Compound  Symmetry  Case  Theory  Modulus of the Burgers vector for this slip [Å]
cubic TiN  Fm-3m, No. 225  slip by 1/6[-1-12] on the (111) plane  r2SCAN  1.728
hexagonal Zr  P63/mmc, No. 194  slip by 1/3[1-100] on the (0001) plane, εzz = +3% (z ∥ plane normal), enthalpy at the corresponding fixed σzz  r2SCAN  1.873
hexagonal Ti  P63/mmc, No. 194  slip by 1/3[-12-10] on the (10-10) plane, 3% compressive strain normal to the plane, including the work done against the constant normal stress  r2SCAN  2.936
cubic BN  F-43m, No. 216  slip by 1/2[1-10] on the (111) plane, shuffle set, n = 2×10²⁰ cm⁻³  r2SCAN  2.552
cubic PtAl2  Fm-3m, No. 225  slip by 1/2[1-10] on the (111) plane, narrowly spaced planes, interplanar spacing 0.85 Å  r2SCAN  4.176
cubic Al  Fm-3m, No. 225  slip by 1/2[110] on the (001) plane  r2SCAN  2.825
tetragonal TiAl  P4/mmm, No. 123  slip by 1/6[11-2] on the (111) plane  r2SCAN  1.647
hexagonal CdSe  P63mc, No. 186  slip by 1/3[-1-123] on the (11-22) plane, interlayer distance across the slip plane: 1.39 Å  r2SCAN  8.303